Cs2KInF4 (Cm, No. 8) / TASK / direction-averaged hole mass mh (harmonic mean): 2.526 m_0
ordered HfSn0.5Si0.5O4 (Imm2, No. 44) / DFT (r2SCAN) / direction-averaged hole mass mh (harmonic mean): 1.694 m_0 / G_Hill: 107.8 GPa / Young's modulus E in the Hill approximation: 280.0 GPa / energy relative to the composition-weighted average of Sn3SiO8 and Hf3SiO8 in their Immm forms: 18.86 meV atom⁻¹ / Hill-averaged Poisson ratio: 0.299 / polycrystalline P-wave velocity: 6.923 km s⁻¹